Calculated properties

- La7Rh3 (space group P63mc), relaxed using the r2SCAN functional: DFT-PBEsol mean Fermi velocity v_F 1.99 ×10⁵ m/s
- NbIrSi (space group Pnma), r2SCAN-optimized geometry with lattice parameters b < a < c: DFT (r2SCAN) mean Fermi velocity v_F 3.34 ×10⁵ m/s
- NiCo2S4 (space group Fd-3m), r2SCAN structure: DFT (r2SCAN) mean Fermi velocity v_F 3.34 ×10⁵ m/s
- Y2BiO2 (space group I4/mmm), relaxed using the r2SCAN functional: hybrid DFT (HSE06) mean Fermi velocity v_F 13.6 ×10⁵ m/s
- W2As3 (space group C2/m), r²SCAN geometry, b < c < a setting: DFT-PBEsol mean Fermi velocity v_F 3.48 ×10⁵ m/s
- inverse perovskite La3InN, relaxed using the r2SCAN functional: hybrid DFT (HSE06) (remark: without dispersion, so weakly bound layers or chains may lie too far apart) mean Fermi velocity v_F 5.67 ×10⁵ m/s
- HfGa (space group Pbcm), r2SCAN-relaxed structure, c < b < a: DFT (r2SCAN) mean Fermi velocity v_F 3.29 ×10⁵ m/s
- β-PdBi2, relaxed using the r2SCAN functional: DFT (r2SCAN) (remark: without dispersion, so weakly bound layers or chains may lie too far apart; the lattice has imaginary phonons at 295 K in one or more functionals) mean Fermi velocity v_F 10.0 ×10⁵ m/s